Calculated properties

Within PBEsol+D3, Cs2LaAgI6 (P-3m1) is found to have a calculated band gap of 2.36 eV. Within HSE06, a (100) slab of Bi2CuO4 (copper bismuthate) (I4/mmm) (5.9-Å-thick slab) is found to have a calculated band gap of 0.00 eV. When bulk Bi2CuO4 (P4/ncc) is measured, the band gap is 1.75 eV. Within HSEsol, ScMnRuSi2 (I-4m2) is found to have a calculated band gap of 0.00 eV. the (110) Mg5La2Y surface (I4/mmm) (12.9-Å-thick slab) was studied in HSE06, where its calculated band gap equals 0.00 eV. The (110) surface of NbWO4 (I41md) (9.8 Å film) was studied in HISS (remark: doubtful), where its calculated band gap equals 0.60 eV. the (0001) Ti2Pd2Sn surface (R-3m) (14.2-Å-thick slab) was studied in HSE06, where its calculated band gap equals 0.00 eV. Within HSEsol, the (001) Hf2CrN3 surface (Immm) (9.2-Å-thick slab) is found to have a calculated band gap of 0.00 eV. the (10-10) Ca3PtAl3Sn2 surface (P-62m) (6.3-Å-thick slab) was studied in HSE06, where its calculated band gap equals 0.00 eV. Within HSE06+D3(BJ), Zr3GeS2Se6 (P1) is found to have a calculated band gap of 0.00 eV. Within HSE03, a thin (110)-oriented layer of AgCu3 (approximately 8 Å thick, {100} in cubic notation) is found to have a calculated band gap of 0.00 eV. the (001) SrY2F8 surface (C2) (10.3-Å-thick slab) was studied in PBEsol, where its calculated band gap equals 6.63 eV. Within HSE06+D3(BJ), a sheet of NbSnS2Se2 (C2/m) (2 layers) is found to have a calculated band gap of 0.00 eV.